Simulation summary

formula, symmetry, case, functional, remark, result
a 3-atom Rh cluster on α-cristobalite SiO2(101) with 4.9 NH2 per nm², -, "lowest form found, unreacted with the surface", DFT-PBEsol, "the same calculation in r2SCAN+rVV10 missed its lab check; may include a change of the surface itself; an atom lies within the surface; rests on an intact structure that is metastable against reacting with the surface; the surface is metastable, as it has a lower form", detachment energy of one atom to an isolated adatom -0.09 eV
a free-standing (001) film of 6 cation layers cut from tetragonal (P42/nmc) Hf0.5Zr0.5O2, -, "indexed on a 3.6 × 3.6 × 5.2 Å cell, Hf and Zr in alternate planes, at +1.5% biaxial strain, bare", r²SCAN+rVV10, not checked against measurements; it may have no barrier to the lower form; only metastable, "surface energy (mean of both faces, relative to the equally strained crystal) 1.66 J/m²; energy with respect to strain-free monoclinic bulk (P21/c) 578.3 meV per cation; relative energy (vs. this slab's lowest-energy structure found) 52 meV per cation; absolute electrostatic potential energy difference between the vacuum regions on either side of the slab 0.00 eV"
zinc-blende SiGe, F-43m, "Hg on Si's site, an ordered alloy, charge 0, spin 1, about C3v symmetry, nucleus: Ge with 3 Si at 2.36 to 2.39 Å and 1 Hg at 2.59 Å, with the most spin, mean of 3 alike", r²SCAN on HSE06 geometries, the ground state is unsure; the isotropic part lacks core polarization, isotropic ⁷³Ge hyperfine constant -11.3 MHz; anisotropic ⁷³Ge hyperfine coupling constant b (A∥ = a + 2b) -5.79 MHz
luzonite Ga3AlAs4, P-43m, "interstitial Cl, an ordered alloy", G0W0@r²SCAN + r²SCAN relaxation energies, a lower state may be missing; not converged with the cell's size; not checked against measurements, (-/+) defect level above the top of the valence band 1.05 eV
amorphous SiOₓ with x = 1.75 (modelled as Si40O70), -, "reaction Si-O + HCl → Si-Cl + H-O of one molecule with one Si-O bond, at one 1.65 Å bond picked for a low transition state, with the attacked Si bonded to 3 O and 1 Si, and the leaving O to 2 Si at an angle of 135° to the bond", PBE0-D3(BJ) on r²SCAN+rVV10 geometries, the glass is a bond-switching model, "calculated supercell bandgap at the Γ point prior to insertion of the molecule 6.54 eV; calculated band gap Eg of the simulation cell (Γ point, pre-reactive complex) 6.55 eV; calculated Eg(Γ) at the transition state 6.59 eV; calculated Γ-point electronic gap of the cell in the reaction's final state 6.60 eV"
ZB Al₀.₆₇Sc₀.₃₃N containing 8.33% magnesium and 8.33% silicon (cation basis), -, "stress-free, one quasi-random Al24Sc16Si4Mg4N48 cell", r²SCAN+rVV10, -, mean Bader net atomic charge on aluminum 2.48 e; mean Bader net atomic charge on scandium 1.86 e; mean Bader net atomic charge on magnesium 1.69 e; mean Bader net atomic charge on silicon 3.12 e; mean Bader net atomic charge on nitrogen -2.26 e
adsorbate-free Mo (110) facet, -, "Ni atom (bonded to 3 C, and to 4 Mo of the surface) of intact adsorbed NiCp2, coverage 0.89 per nm²", RPBE ΔSCF on r²SCAN+rVV10 geometries, "its lab check passed, but had no case like this; partly dissociated, with a bond stretched by over 18%; its calibration, in a metal, may not carry over; at best metastable, as a reacted form is lower; less sure for a transition metal in a compound", "Ni 2p3/2 BE (vs. EF, one-point calibration to experiment) 852.76 eV"
amorphous HfOF2, -, "reaction Hf* + 4 F* + 3 C2H6(g) → Hf vacancy + HfF(C2H5)3(g) + 3 HF(g) at a top Hf atom (originally bonded to 6 F), 1.39 nm² cell", ωB97M-V//r²SCAN+rVV10, r2SCAN+rVV10 missed its lab check on which materials etch; one site of one small amorphous model, overall ΔE per removed atom 10.38 eV
beta-Ga₂O₃, -, "Be(Ga)-Ca(Ga), charge -1, spin 1/2, on the Ga site with 4 O at a mean 1.84 Å and the Ga site with 6 O at a mean 2.00 Å, about C1 symmetry, nucleus: Ga with 6 O at 1.92 to 2.08 Å, 4.0 Å from the atom with the most spin", PBEsol on HSE06 geometries, the isotropic part lacks core polarization, ⁶⁹Ga isotropic hyperfine coupling -17.2 MHz; axial hyperfine coupling constant b of ⁶⁹Ga (with A∥ = a + 2b) 1.02 MHz
p(2×2)-O on Ru(0001) at a quarter monolayer in hcp hollows, -, "gain peak (mostly the antisymmetric deformation of CH3 bonded to N; the higher in wavenumber of 2 such) in the infrared difference spectrum (after less before, reacting groups only, field normal to the surface, 20 cm-1 line width) of the step Ti(NMe2)4 → Ti(NMe2)3* + NMe2*, 1.0 nm² cell", r²SCAN+rVV10, not checked against measurements; the product may have lower forms, ΔIIR gained per cell (equal-height single line) 2.9 km/mol
amorphous HfAl2O5, -, "one Ne atom, at one cell's lowest site, centred 2.43 Å from the nearest atom of the undisturbed glass, closest contact Ne to O 2.54 Å, at rest", r²SCAN+rVV10, a learned potential made the glass, "guest harm. vib. freq. (highest, glass fixed) 220 cm^-1; 2nd highest harmonic vibrational wavenumber of the guest in the rigid glass 190 cm^-1; 3rd highest harmonic frequency of the guest (host atoms fixed) 70 cm^-1"
deprotonation of [Cr(C₆H₅O₇)(H₂O)₃] to [Cr(C₆H₅O₇)(OH)(H₂O)₂]⁻ and H⁺ in aqueous solution, -, "ligand, in any protonation state: citrate", ωB97M-V/C-PCM//B3LYP-D4 with no outer waters and a literature proton hydration energy, the same calculation in ωB97M-V/SMD missed its lab check, "dissociation constant (pKa, 25 °C) 3.6"
one bromine atom replacing a host atom 3.4 Å beneath the (100) face of ferromagnetic nickel, -, -, r²SCAN+rVV10 on rescaled rev-vdW-DF2 geometries, the same calculation in rev-vdW-DF2 missed its lab check on pure metals, "substitutional defect formation energy E_f (Br source: gaseous HBr − ½ H₂, Ni sink: ferromagnetic solid Ni) 3.05 eV; solute segregation energy (zero at the corresponding site 5.2 Å deep, negative where this site is more stable) -0.06 eV"
aqueous [Ti(C₂H₃O₂)(H₂O)₅]²⁺ ion, -, "pentagonal bipyramidal, doublet, ligand bound by 2 carboxyl O; ligand, in any protonation state: acetate", ωB97M-V/SMD//B3LYP-D4 with no outer waters, -, Wiberg bond index between Ti and the carboxyl O of the ligand 0.39; min. Ti–O(aqua) Wiberg bond order (WBO) 0.32; maximum Ti–OH₂ Wiberg bond index 0.38
clean monoclinic ZrO₂(001) surface, -, "etch step CH2F2(g) → CH2F (on 1 O and 1 Zr) + F (on 2 Zr), with the surface's Zr-O parted (CH2F2 breaking its C-F bond), 1.07 nm² cell", transition-state theory on HSE06-D3(BJ)//r²SCAN+rVV10, "not checked against measurements; the surface is metastable, as it has a lower form", "log10 of the rate in s⁻¹ at which a free site reacts over the barrier with the gas at 1 Torr, 25 °C -10.4; log10 of the rate in s⁻¹ at which a free site reacts over the barrier with the gas at 1 Torr, 250 °C -5.4; log10 of the rate in s⁻¹ at which a free site reacts over the barrier with the gas at 1 Torr, 600 °C -2.4; log10 of the rate coefficient in s⁻¹ for crossing the activation barrier from the adsorbed state, 25 °C -9.0; log10 of the rate coefficient in s⁻¹ for crossing the activation barrier from the adsorbed state, 250 °C 0.2; log10 of the rate coefficient in s⁻¹ for crossing the activation barrier from the adsorbed state, 600 °C 5.1"
the reactant complex of the gas-phase protolysis Al(NH2)F2 + NH3 → Al(NH2)2F + HF, -, singlet, r²SCAN-D4//ωB97X-D3(BJ), not checked against measurements, enthalpy change from the free reactants at 298 K -134.1 kJ mol⁻¹
rutile TiO₂, "P4₂/mnm, no. 136", "Rh(Ti) defect, charge 0, spin 1/2, about C2h symmetry", PBEsol on HSE06 geometries, -, total oxygen spin population 0.48 electrons; total rhodium spin population 0.52 electrons; total titanium spin population 0.00 electrons
melt-quenched amorphous InGaZnO₄ (quench rate 270 K/ps), -, "O atom (neighbours Ga at 1.87 Å (which has 4 O), Zn at 2.01 Å (4 O), Zn at 2.08 Å (4 O), In at 2.30 Å (6 O)), defect-free, quenched sample 5, 1 eV broadening, energy scale calibrated to ZnO's measured peak", r²SCAN with half a core hole, such values missed their lab check; a learned potential made the glass, photon energy at which the O K-edge absorption cross section first reaches 0.25 Mb 532.52 eV; centroid energy of the O K-edge absorption spectrum between 528 and 548 eV 538.59 eV; E_peak of the O K-edge absorption (single peak) 535.8 eV
polar orthorhombic HfO₂, "Pca2₁, no. 29", "Sr(Hf)-Ta(Hf), charge -2, spin 1/2, about C1 symmetry, nucleus: Hf with 7 O at 2.04 to 2.24 Å, 3.44 Å from the atom with the most spin", DFT-HSE06, hardly checked against measurements for such a metal; the electron may be partly the host's own; the isotropic part lacks core polarization, ¹⁷⁷Hf HFC principal value Aii (lowest in magnitude) 14.8 MHz; ¹⁷⁷Hf A-tensor eigenvalue of intermediate magnitude 15.5 MHz; ¹⁷⁷Hf A-tensor eigenvalue of largest magnitude 16.0 MHz
w-AlN, -, "B(Al)-Be(Al), charge 0, spin 1/2, about C1 symmetry, nucleus: Al with 4 N at 1.87 to 1.95 Å, 1.95 Å from the atom with the most spin", DFT-HSE06, -, ²⁷Al CQ 5.53 MHz; quadrupolar asymmetry parameter ηQ 0.39; Voronoi atomic spin population ρ -0.001 electrons; net s-electron spin within the atom's projector augmented-wave sphere -0.003 electrons; p contribution to the site's PAW-sphere spin magnetisation -0.005 electrons; d-orbital spin population in the atom's PAW sphere 0.003 electrons
bare Ta(110), -, "ordered monolayer of the sulfonic acid C18H38O3S (R-SO3H → RSO3* + ½ H2, R = octadecyl), 3.72 molecules per nm², 2 per cell", r²SCAN+rVV10 on rev-vdW-DF2 geometries, this kind of calculation missed its lab check; such changes were mostly too negative, work-function modification Δϕ due to the coating -2.94 eV
amorphous InZnO_x (In/Zn = 2/1), -, "O atom (neighbours Zn at 1.92 Å (which has 4 O), Zn at 2.02 Å (5 O), In at 2.15 Å (5 O), In at 2.23 Å (6 O)), defect-free, quenched sample 7, 1 eV broadening, energy scale calibrated to ZnO's measured peak", r²SCAN with half a core hole, not checked against measurements; a learned potential made the glass, "oxygen K-edge photoabsorption cross section at peak 1 of 6 0.95 Mb; O K-edge XANES peak height (absolute cross section, 2nd of 6 peaks) 0.84 Mb; O K-edge absorption cross section at the 3rd of 6 peaks 0.95 Mb; absolute height of the 4th of 6 oxygen K-edge XAS peaks 0.99 Mb; absolute height of the 5th of 6 oxygen K-edge XAS peaks 0.45 Mb; absolute height of the 6th of 6 oxygen K-edge XAS peaks 0.45 Mb"
third transition state in the aqueous cleavage of the Zr-O bond of Zr(OSiH3)2(OH)-OSiH3 (a cluster model of a silicate of Zr) by H2O2 (keeping its O-O bond), -, "3 further explicit waters, etchant at 1 mol/L, a path on which the metal first binds the new group; at this point: 2 H transfers", ωB97M-V/SMD//B3LYP-D4, -, Zr–O(leaving group) Wiberg bond index 0.41; intrinsic atomic orbital (IAO) charge on the Zr center 1.65 e; q_IAO(leaving O) -0.94 e
interstitial H near the interface of SiO2 on relaxed Si0.5Ge0.5(001), -, "0.3 Å into the Si0.5Ge0.5 from interface 1, bonded to 2 Si at charge +1, bonded to 1 Si at charge -1", DFT-HSE06, one site in one model; this method missed its lab check; includes rebonding, configuration coordinate displacement ΔQ for the +1/-1 transition 7.5 amu^½ Å